layer of atomically adsorbed P on θ-CuAl$_{2}$(101) terminated by both Al and Cu, 1.41 nm² cell by r2SCAN+rVV10//rev-vdW-DF2 (remark: not checked against measurements) → adsorbate formation energy averaged over the layer, 0.7 nm⁻², with chemical potentials set by PH$_{3}$(g) and H$_{2}$(g) -0.78 eV, adsorbate formation energy averaged over the layer, 2.1 nm⁻², with chemical potentials set by PH$_{3}$(g) and H$_{2}$(g) -0.99 eV, adsorbate formation energy averaged over the layer, 4.3 nm⁻², with chemical potentials set by PH$_{3}$(g) and H$_{2}$(g) -0.98 eV
an adlayer of EtCp on Ir(100), 1.86 nm² cell by r2SCAN+rVV10//rev-vdW-DF2 (remark: not checked against measurements; a forced packing, past saturation) → adsorbate formation energy averaged over the layer, 3.2 nm⁻², with chemical potentials set by CH$_{4}$(g) and H$_{2}$(g) 5.34 eV, adsorbate formation energy averaged over the layer, 3.8 nm⁻², with chemical potentials set by CH$_{4}$(g) and H$_{2}$(g) 5.87 eV